Calculated properties

Calculations on BiGaIn6 [P4/mmm] (-1.5% biaxial strain in the (100) plane) with GGA-PBEsol (remark: doubtful) yield an E_strain of 1.561 meV/atom.

With HSE06, we obtain for TaHf7N4 [P3m1] a volume per atom of 15.2 Å3/atom.

With r²SCAN, we obtain for GaMn3 [Pmm2] a ΔH_f of -0.03 eV per atom.

Calculations on HfCu2Tl2Se4 [C2/m] with SevenNet-0 (machine-learned potential) yield a bulk modulus K of 20 GPa.

With rev-vdW-DF2, we obtain for CrW2S4Se2 [P3m1] a volume per atom of 18.8 Å3/atom.

Calculations on AlGaTl3Sb5 [Imm2] with GGA-PBEsol yield a volume per atom of 33.4 Å3/atom.

Calculations on 9R perovskite BaSiO3 (+0.75% biaxial strain in the (0001) plane) with HSE03 yield a calculated bandgap of 4.90 eV.

With CHGNet 0.3.0 (machine-learned potential), we obtain for RhReSr2O6 [R-3] a min. optical phonon freq. at Γ (imag. as negative) of 32.30 cm-1.

Calculations on MnScGe [I4/mmm] with SevenNet-l3i5 (machine-learned potential) yield a min. optical phonon freq. at Γ (imag. as negative) of 130.9 cm-1.

With GGA-PBEsol, we obtain for Ta5Ti2 [I4/mmm] (-3.6% biaxial strain in the (100) plane) a volume per atom of 17.0 Å3/atom.

With GGA-PBEsol, we obtain for Pd2Sr2TeSeO12 [C2] (remark: without LO-TO splitting) a highest phonon wavenumber at q = 0 (without LO–TO splitting) of 668 cm-1.

Calculations on NbSc2LiO6 [R3] with TASK (remark: doubtful) yield an electron band mass of 2.63 m_0.

Calculations on Si [P43212] with HSE06 yield a calculated bandgap of 1.71 eV. Experiment gives Si (diamond structure, Fd-3m) a band gap of 1.12 eV.

With GGA-PBEsol, we obtain for Sn2CdSe2Te [Cmc21] (on the lattice of PbSn2Se2Te) an average nearest-neighbor distance of 2.869 Å and a mean Cd-site bond distance (CN = 6) of 3.043 Å.

Calculations on PtFeHf2Sb2 [I-42d] (+1.2% biaxial strain in the (001) plane) with MACE-MPA-0 (machine-learned potential) yield a volume per atom of 20.3 Å3/atom.

Calculations on CrAu2 [I4/mmm] (+1.2% uniaxial strain along [001]) with r2SCAN+rVV10 yield a volume per atom of 16.7 Å3/atom.

Calculations on C6H6BIO2 [P-1] with HSE06+D3 yield an electron band mass of 1.74 m_0.

Calculations on OsLiCs2C6N6 [Fm-3m] with HSE12 (remark: doubtful: the run may have ended in a false, metastable or unconverged electronic or spin state) yield a largest atomic spin magnetic moment of 0.744 Bohr magnetons.

With HSE06, we obtain for NiLaBaSbO6 [Cm] (at 2 GPa) a net magnetic moment μ of 0.20 μ_B/atom.

With r²SCAN, we obtain for GaPd2Ba [R-3m] an a of 4.421 Å, a D_calc of 7.367 g cm⁻³, an average nearest-neighbor distance of 2.774 Å and a longest Ba–X distance (X = first-shell neighbor) of 3.786 Å.

With rSCAN, we obtain for AlMnLi2O4 [Pmn21] a net magnetic moment μ of 0.50 μ_B/atom.

With PET-MAD-S 1.6 (machine-learned potential), we obtain for ZrNbIr10 [C2/m] a bulk modulus K of 257 GPa.

Calculations on In2Au6Pd [C2/m] with OFR2 yield a N(E) within ~0.2 eV of E_F of 0.282 states/eV per atom.

With GGA-PBEsol, we obtain for Ni2PdPt2Fe5 [P4/mmm] (-2.4% biaxial strain in the (100) plane) a net magnetic moment μ of 1.59 μ_B/atom.